* a-Be0.8Ca0.2O on 4H-SiC: dielectric-dependent PBE0 (remark: a learned potential made the glass) calculated band-gap energy of the gate insulator 7.129 eV
* a-BTaO4 on GaN: dielectric-dependent PBE0 (remark: a learned potential made the glass) calculated band-gap energy of the gate insulator 6.522 eV
* a-Nd0.6Ga0.4O0.91N0.39 on InP: dielectric-dependent PBE0 (remark: a learned potential made the glass; this method failed its lab check; 4f levels left out) calculated band-gap energy of the gate insulator 3.566 eV
* a-SiO2 on single-layer MoTe2: dielectric-dependent PBE0 (remark: a learned potential made the glass; this method failed its lab check) calculated band-gap energy of the gate insulator 9.830 eV
* amorphous Si0.9Ba0.1O1.38N0.35 on GaN: dielectric-dependent PBE0 (remark: a learned potential made the glass) calculated band-gap energy of the gate insulator 7.128 eV
* amorphous Hf0.8Sn0.2O2 on 4H-SiC: dielectric-dependent PBE0 (remark: a learned potential made the glass) calculated band-gap energy of the gate insulator 5.253 eV
* a-Dy0.8Zr0.2O1.6 on GaN: dielectric-dependent PBE0 (remark: a learned potential made the glass; 4f levels left out) calculated band-gap energy of the gate insulator 5.864 eV
* a-Hf0.5Zr0.5O1.71N0.19 on 4H-SiC: dielectric-dependent PBE0 (remark: a learned potential made the glass) calculated band-gap energy of the gate insulator 4.878 eV